ωB97M-V/C-PCM//B3LYP-D4 gives the Hf–O bond-breaking step in the wet etching of HfO2 (modeled by the Hf(OH)3-OHf(OH)3 cluster) by CH3COOH(aq) (3 added explicit waters, c(etchant) = 1 mol/L, via initial addition of the new group to the metal) (remark: this method missed its lab check; the change with temperature is unreliable; the metal has fewer neighbors than in many solids, so may react far more easily than its film; the metal may hold too few waters; ωB97M-V's barriers on metals are below measured ones; forms with a further bridge, which can be much lower, were left out) a log₁₀(k_TST/s⁻¹) per bond (80 °C, [etchant] = 1 M) of 2.4.
DFT (r2SCAN) gives the point defect H_i in fcc Rh (at the global minimum of its migration energy profile) (remark: the same calculation in PBEsol missed its lab check) a relaxation volume of 2.5 Å³.
DFT (r2SCAN) predicts that an O atom (bonded to 2 In and 2 Zn; 2.93 Å from the defect) at interstitial H (charge -1; as a hydroxyl; nearest metals Zn at 2.3 Å, Zn at 2.3 Å, Zn at 2.6 Å, Zn at 2.7 Å and Zn at 2.9 Å) in amorphous indium zinc oxide with an atomic In:Zn ratio of 1:5 (remark: such values missed their lab check; a learned potential made the glass; it may ionize in a larger cell; metals trap two of the electrons, and in HSE06 such forms are almost never as stable as charge +1) has a ¹⁷O quadrupole coupling constant (C_Q) of -1.94 MHz and a quadrupole asymmetry parameter η of 0.53.
HSE06 on r2SCAN geometries gives an O atom (bonded to 4 In; 3.77 Å from the defect) at an O vacancy (charge +2; the missing O was bonded to 4 In; nearest metals In at 2.3 Å, In at 2.3 Å, In at 2.5 Å, In at 2.6 Å and Ga at 3.7 Å) in amorphous In-Ga-Zn-O (In:Ga:Zn = 4:1:1) (remark: such values missed their lab check; a learned potential made the glass) a ¹⁷O quadrupole coupling constant (C_Q) of -1.00 MHz.
DD-PBE0 on HSE06 geometries predicts that the point defect N_i in c-Si (charge 0, spin 1/2, about Cs symmetry, nucleus: Si with 4 Si at 2.37 to 2.46 Å, 3.29 Å from the atom with the most spin) has a net spin within the atom's Voronoi cell of 0.054 electrons.
transition-state theory on rev-vdW-DF2//r2SCAN+rVV10 predicts that the reaction [C5H4N]* + RuCp2 → C5H5* + [C5H4N]Ru(C5H5)* (RuCp2 = bis(cyclopentadienyl)ruthenium) at a full inhibitor layer of pyridine (bound by pyridine → C5H4N* + ½ H2; 4.7 per nm²) on clean Cu(111) (1.48 nm² supercell, gas pressure 10 Pa) (remark: not checked against measurements; from a constrained structure, not a true saddle; the final products' energy is unknown; with estimated vibrations) has a log10 of the site-normalized net reaction rate in s⁻¹ at 150 °C, with competing channels neglected of -70.2, a log10 of the site-normalized net reaction rate in s⁻¹ at 250 °C, with competing channels neglected of -56.8 and a log10 of the site-normalized net reaction rate in s⁻¹ at 350 °C, with competing channels neglected of -47.6.
DFT (r2SCAN) gives Zr substituting for Ni at the Σ9 (221)[1-10] symmetric tilt grain boundary in CsCl-type NiAl (one zirconium atom for every 0.25 nm² of grain boundary, elongated normal to it at 0 K with transverse dimensions constrained, 56-site bicrystal of least width 4.0 Å, boundaries separated by 14 Å, strain based on the clean bicrystal's length, positive values tensile) (remark: a lower structure of the boundary may exist) a normal stress at 15.75% strain of 11.5 GPa, a normal stress at 16.5% strain of 11.8 GPa and a normal stress at 18% strain of 11.5 GPa.
r2SCAN+rVV10 predicts that polar orthorhombic (Pca21) HfO2 with Tb on 12.5% of the cation sites and compensating vacancies on 3.12% of the O sites (relaxed lattice parameters and positions (zero stress), one Hf28Tb4O62 SQS, no configurational averaging) has an average Bader charge of Tb of 2.20 e, an average Bader charge of Hf of 2.72 e and an average Bader charge of O of -1.37 e.
DFT (r2SCAN) predicts that an O atom (neighbours Zn at 1.98 Å (which has 4 O), In at 2.05 Å (5 O), In at 2.05 Å (2 O); 3.23 Å from the defect) at an O vacancy holding one H (charge 0; as H on metal; the missing O was bonded to 2 In and 1 Ga; nearest metals Ga at 1.8 Å, In at 2.0 Å, In at 3.0 Å, Zn at 3.1 Å and In at 3.8 Å) in amorphous InGaZnO4 of low density (4.75 g/cm³) (remark: not checked against measurements; a learned potential made the glass; this form is never the stable one in HSE06) has a ¹⁷O Fermi contact term of -50.6 MHz, a smallest-magnitude principal value of the ¹⁷O hyperfine tensor of -29.4 MHz, a principal value of A(¹⁷O) with the second-largest magnitude of -31.2 MHz and a largest-magnitude principal component of the oxygen-17 hyperfine interaction of -91.3 MHz.
rev-vdW-DF2 gives Ta(CH3OH)(CH3O)(NH)* → Ta(CH3O)(NH)* + CH3OH* on the N-terminated ε-TaN(10-11) surface a Ta–O distance in the transition state, breaking bond of 3.22 Å, an absolute value of the transition-state imaginary frequency, frozen slab of 91 cm-1, a net QTAIM charge on the adsorbate in the transition state of 0.27 e and a zero-point energy correction to the forward activation energy of -0.05 eV.
rev-vdW-DF2//r2SCAN+rVV10 predicts that the etch step *SnF + *O + HF(g) + H2O(g) → *SnF-F + *O-H + H2O(g) (HF splitting its H-F bond over SnF and O, with H2O as the proton's relay) on fluorinated (110) surface of rutile SnO2 carrying 4.7 F/nm² in terminal positions and 4.7 F/nm² in bridging positions (in-plane supercell area: 1.29 nm2) (remark: not checked against measurements; a barrierless path may exist; a higher saddle may lie on the way; sensitive to the slab's thickness; the products lie above the transition state; the saddle covers only a later part of the step) has a ΔE‡ relative to the initial state of 0.17 eV and a ΔETS (relative to the separated reactants) of -0.88 eV.
PBE0-D3(BJ)//ωB97X-D3(BJ) gives the gas-phase dissociative ionization e⁻ + GaH2(SiMe3) → GaH(SiMe3) + H⁺ + 2 e⁻ (remark: not checked against measurements) a thermochemical threshold Eth(0 K) of 16.79 eV.
transition-state theory on optB88-vdW//r2SCAN+rVV10 gives HfI4 adsorbed on a full inhibitor layer of acetylacetone (enol) (bound by Hacac → C5H7O2* + ½ H2; 2.7 per nm²) on bare W(110) (1.48 nm² cell) (remark: not checked against measurements; with estimated vibrations) a base-10 logarithm of the rate constant for desorption of the intact molecule in s⁻¹ at 150 °C of 11.0 and a base-10 logarithm of the rate constant for desorption of the intact molecule in s⁻¹ at 250 °C of 12.4.
transition-state theory on r2SCAN+rVV10 predicts that the reaction Hf(NMe2)4 → Hf(NMe2)3* + NMe2* (Hf(NMe2)4 = tetrakis(dimethylamido)hafnium) at a full inhibitor layer of 3-hexyne (bound by hexyne + H* → C6H11*; 2.8 per nm²) on Cu2O(100) with a bridging OH density of 5.6 nm⁻², as a model of the native oxide on Cu (1.43 nm² supercell, gas pressure 10 Pa) (remark: not checked against measurements; a higher saddle may lie on the way; an unconfirmed saddle; with estimated vibrations) has a log10 of the prefactor of the reaction from the adsorbed state in s⁻¹ at 250 °C of 9.9 and a base-10 logarithm of the unimolecular rate constant from the adsorbed state in s⁻¹ at 250 °C of -11.4.
ωB97X-D3(BJ) predicts that the gas-phase insertion Co(tmeda)Cl2 + SiCl2 → Co(SiCl3)(tmeda)Cl (tmeda: tetramethylethylenediamine) has a q_Hirshfeld(Co) in the product of 0.19 e and a q_Hirshfeld(Si) in the product of 0.16 e.
DFT (r2SCAN) predicts that an O atom (bonded to 1 In, 1 Ga and 2 Zn; 3.08 Å from the defect) at an O vacancy holding one H (charge -1; as H on metal; the missing O was bonded to 1 In and 3 Zn; nearest metals Zn at 1.6 Å, Zn at 1.8 Å, In at 2.0 Å, Zn at 2.2 Å and Zn at 3.1 Å) in amorphous In-Ga-Zn-O (In:Ga:Zn = 5:1:6) (remark: not checked against measurements; a learned potential made the glass; it may ionize in a larger cell; metals trap two of the electrons, and in HSE06 such forms are almost never as stable as charge +1; without the cell's charged background, about 0.2 eV higher per unit of positive charge; with the core hole its sign may differ) has an initial-state chemical shift of the O 1s binding energy from its mean in the defect-free film of -0.09 eV and an initial-state contribution to the O 1s binding energy shift, referenced to the same atom with no defect present of -0.29 eV.
DFT (r2SCAN) predicts that Sc-doped wurtzite GaN with Sc on 41.7% of cation sites ((0001)-oriented film at -1% biaxial strain, single Ga28Sc20N48 special quasirandom structure, lowest unconstrained polarization-switching path found for 48 formula units) (remark: not checked against measurements) has a ferroelectric switching energy barrier of 76.0 meV per formula unit.
DFT-PBEsol gives a single Ru vacancy on Al-terminated Ru2Al3(101) (Os2Al3 type) (unreconstructed surface, lowest-energy termination) (remark: not checked against measurements; its lowest form is Al vacancy plus Al on Ru's site; this ideal face wouldn't be stable in equilibrium; uses lower magnetic states in which it wasn't relaxed) an effective formation energy at 300 °C relative to the stoichiometric bulk crystal of 1.06 eV.
TASK on r2SCAN geometries predicts that monoclinic β-Ga2O3 (C2/m) with 8.33% of the Ga atoms replaced by Hf (3.2×10²¹ cm⁻³) (charge-neutral periodic doping, site bonded to 6 oxygen atoms, cell fixed to the undoped r2SCAN lattice, no spin-orbit interaction) (remark: the same calculation in HSE06 missed its lab check) has a ΔEBM (pristine host, rigid-band model, equal electron density) of 1.821 eV, an electron optical mass (pristine host, rigid-band model, same carrier concentration) of 0.597 m0 and an unscreened plasma frequency ħω_p (rigid-band model of the undoped host, same electron density) of 2.71 eV.
DFT (r2SCAN) gives Nb on Si's site in 3C-SiC (space group F-43m) (charge +1) a Nb displacement from the ideal lattice site of 0.01 Å.
DFT (LDA) gives polar orthorhombic (Pca21) ZrO2 with Ca on 6.25% of the cation sites and W on 6.25% of the cation sites (stress-free, one quasi-random Zr28Ca2W2O64 cell) (remark: not checked against measurements) an average high-frequency dielectric constant ε∞ of 5.57.
B2GP-PLYP-D3(BJ)//ωB97X-D3(BJ) gives the gas-phase dissociative electron attachment e⁻ + Ru(CO)3(NCMe) → Ru(CO)2(NCMe)⁻ + CO (NCMe: acetonitrile) (remark: not checked against measurements) a thermochemical threshold Eth(0 K) of 0.80 eV.
LC-ωPBE-D3(BJ)/SMD//B3LYP-D4 predicts that the aqueous cleavage of the B-N bond of B(NH2)(OH)-NHB(NH2)2 (a cluster model of boron nitride) by HF2⁻ (3 additional explicit H₂O, etchant at 1 mol L⁻¹, associative reaction path) (remark: this method missed its lab check) has a fourth transition-state free energy with respect to infinitely separated reactants (boron–nitrogen bond cleavage, 25 °C) of 39.2 kJ/mol and a free energy of the product complex with respect to the isolated reactants at 25 °C of -30.2 kJ/mol.
B2GP-PLYP-D3(BJ)//ωB97X-D3(BJ) predicts that the gas-phase dissociative electron attachment e⁻ + GeMe3I → GeMe2I + CH3⁻ (remark: not checked against measurements) has a thermochemical threshold Eth(0 K) of 3.34 eV.
RPBE on rescaled r2SCAN geometries predicts that a free-standing 0.63 nm diameter [001] nanowire of TiAl (space group P4/mmm) (indices of the four-atom cell, 8 atoms per repeat, as Al4Ti4) has a g(EF), electronic density of states per atom at the Fermi level of 0.684 states/(eV atom).
ωB97M-V/SMD//B3LYP-D4 with 12 explicit outer waters gives the aqueous equilibrium [Sn(H2O)6]⁴⁺ + F⁻ ⇌ [SnF(H2O)5]³⁺ + H2O (remark: this method missed its lab check; the method's mean absolute error on like measurements is 1.8 log units) a log K for binding at 25 °C of 10.9 and a ΔG°_rxn(25 °C) of -62.2 kJ/mol.
r2SCAN+rVV10 predicts that Sn(NEtMe)4 adsorbed on hydroxylated α-Al2O3(0001), with 15.3 bridging OH per nm² (coverage 0.73 per nm², intact) has a surface distortion energy of 0.03 eV, an adsorbate deformation energy of 0.12 eV, an interaction energy of adsorbate and substrate frozen in their adsorbed geometries of -1.24 eV and a nonlocal dispersion contribution to the adsorption energy of -0.74 eV.
DFT (r2SCAN) predicts that one added water molecule (whole or as two hydroxyls) in amorphous In-Zn oxide (In:Zn = 5:1) (at a site beside a void where it rests at charge 0 as two hydroxyls, with O bonded to In at 2.17 Å, In at 2.30 Å, In at 2.34 Å, and O bonded to In at 2.17 Å, In at 2.32 Å, In at 2.58 Å, Fermi level at the conduction band minimum, against water vapour) (remark: a learned potential made the glass; not checked against measurements, and a related check on crystals missed; without dispersion; one site in one model) has a ΔEf (charge 0) of -1.12 eV.
B2GP-PLYP-D3(BJ)//ωB97X-D3(BJ) gives dissociative electron ionisation of an isolated MoF3Cl2 molecule into MoF2Cl2⁺, atomic fluorine and 2 outgoing electrons (remark: not checked against measurements) a thermochemical threshold Eth(0 K) of 12.66 eV.
DFT (r2SCAN) gives wurtzite ZnO co-doped with Li (4.17% of cation sites) and Al (4.17% of cation sites) (fully relaxed, single Zn44Li2Al2O48 SQS, single domain) (remark: the same calculation in r2SCAN+rVV10 missed its lab check) a piezoelectric coefficient d33 of 11.4 pm/V, a piezoelectric coefficient d31 of -5.6 pm/V, a piezoelectric coefficient d15 of -12.4 pm/V and a d33,f piezo coefficient of a clamped thin film (c-axis direction) of 5.84 pm/V.
PBE0-D3(BJ) on r2SCAN+rVV10 geometries gives the reaction Si-O + H2O → Si-OH + H-O of one molecule with one Si-O bond in borophosphosilicate glass (BPSG) with 3 B and 2 P atoms per 14 Si atoms (Si28B6P4O75 cell) (attack on the Si of an SiO4 unit at one 1.62 Å bond chosen for a low saddle point, leaving O shared by 2 Si with a bridging angle of 133°) (remark: barely checked against measurements; the glass is a bond-switching model; probably about 0.2 eV too low, to judge by coupled cluster on molecules) a ΔE‡ (relative to the separated gas molecule and glass) of 0.42 eV and an ETS − E(lowest state of the molecule beside the bond) of 1.33 eV.
harmonic transition-state theory on r2SCAN+rVV10//rev-vdW-DF2 gives the reaction Co(cyclo[CCHCHCHCH])(CO)2* → Co(CO)2* + cyclo[CCHCHCHCH]* on Al/Co-terminated CoAl(110) (remark: the same calculation in rev-vdW-DF2 missed its lab check on barriers; the energy of spin polarization is rev-vdW-DF2's; no saddle, and the path may rise further; the slab's lower magnetic state isn't used) a log₁₀ of the forward rate constant kf (s⁻¹) at 200 °C of -3.5, a log₁₀ of the forward rate constant kf (s⁻¹) at 300 °C of -0.5, a log₁₀ of the forward rate constant kf (s⁻¹) at 400 °C of 1.6 and a lg(k_rev/s⁻¹) at 300 °C, site-normalised, unit coverages of 6.9.